According to r²SCAN+rVV10, MgSn3Se4 (#166) has an interband ε2 (0.5 eV) of 1.4, an interband ε2 (0.75 eV) of 1.4, an interband ε2 (1 eV) of 1.6, an interband ε2 (1.25 eV) of 6.0, an interband ε2 (1.5 eV) of 9.6 and an interband ε2 (2 eV) of 22.

According to r2SCAN meta-GGA, Ta5Ir4Au (#123) has an absorption of a small sphere in water (400 to 700 nm) of 11 μm²/μm³ and an absorption of a small sphere in water (700 to 1350 nm) of 7.4 μm²/μm³.

According to r2SCAN meta-GGA, LaRu2Zn2C (#123) has an electrons per atom (filled shells, La 5d) of 2.4, a band centre from the Fermi level (filled shells, La 5d) of -2.66 eV, an electrons per atom (filled shells, La 4f) of 0.2, a band centre from the Fermi level (filled shells, La 4f) of -1.73 eV, an electrons per atom (filled shells, Ru 4d) of 7.4 and a band centre from the Fermi level (filled shells, Ru 4d) of -2.50 eV.

At the r2SCAN meta-GGA level, Zr6TiBi2 (#189) shows an absorption of a small sphere in water (400 to 700 nm) of 14 μm²/μm³ and an absorption of a small sphere in water (700 to 1350 nm) of 4.0 μm²/μm³.

According to r²SCAN+rVV10, Na2TlReCl8 (#10) has a net magnetic moment of 0.00 μB/atom.

At the r2SCAN meta-GGA level, Rb2CrH5 (#123) shows a gap slope with pressure of 24.3 meV/GPa, a calculated gap slope with log volume of -0.49 eV, a calculated least direct gap slope with log volume of -0.61 eV, a log moment slope with log volume of 0.09 and a hydrostatic bulk modulus of 20.0 GPa.

According to r2SCAN meta-GGA, Ca8Pd2Ag (#8) has a mean Bader charge (Ca) of 1.08 e, a mean Bader charge (Pd) of -3.07 e and a mean Bader charge (Ag) of -2.47 e.

At the r2SCAN meta-GGA level, Ti7SiN8 (#225) shows a nearest neighbours (Si–N) of 1.94 Å and a nearest neighbours (Ti–N) of 2.10 Å.